First-principles data

With r2SCAN, we obtain for Y2Pt5Cu2Ga in P4/mbm a ρλ product along the least favorable axis of 43.6 ×10⁻¹⁶ Ω m². With r2SCAN, we obtain for La2Pd4Ga3Sn in P-4m2 a ρλ product along the least favorable axis of 32.7 ×10⁻¹⁶ Ω m². Calculations on tetragonal CrMn2Ni in P4/mmm, No. 123 with r2SCAN yield a ρλ product along the least favorable axis of 16.9 ×10⁻¹⁶ Ω m² and a spin polarization of the current of 50 %. Calculations on hexagonal TiPdP in P-62m, No. 189 with r2SCAN yield a ρλ product along the least favorable axis of 36.6 ×10⁻¹⁶ Ω m² and a spin polarization of the current of 19 %. Calculations on tetragonal ordered CaAg2Ga1.5Al0.5 in P-4m2, No. 115 with r2SCAN yield a ρλ product along the least favorable axis of 13.7 ×10⁻¹⁶ Ω m². Calculations on Y7Sn3C2 in I4/mmm with r2SCAN yield a ρλ product along the least favorable axis of 64.5 ×10⁻¹⁶ Ω m². Calculations on hexagonal Ti4AlC3 in P6_3/mmc, No. 194 with r2SCAN yield a ρλ product along the least favorable axis of 65.8 ×10⁻¹⁶ Ω m². Calculations on hexagonal CaGaAl in P-6m2, No. 187 with r2SCAN yield a ρλ product along the least favorable axis of 22.1 ×10⁻¹⁶ Ω m². With r2SCAN, we obtain for monoclinic NbPd2Au6 in C2/m, No. 12 a ρλ product along the least favorable axis of 20.2 ×10⁻¹⁶ Ω m². With r2SCAN, we obtain for rhombohedral HfAu4Al2 in R-3m, No. 166 a ρλ product along the least favorable axis of 14.5 ×10⁻¹⁶ Ω m². With r2SCAN, we obtain for orthorhombic CuAu14Ga in Amm2, No. 38 a ρλ product along the least favorable axis of 13.2 ×10⁻¹⁶ Ω m². With r2SCAN, we obtain for tetragonal Cu2ZnGaS4 in I-42m, No. 121 a ρλ product along the least favorable axis of 24.7 ×10⁻¹⁶ Ω m².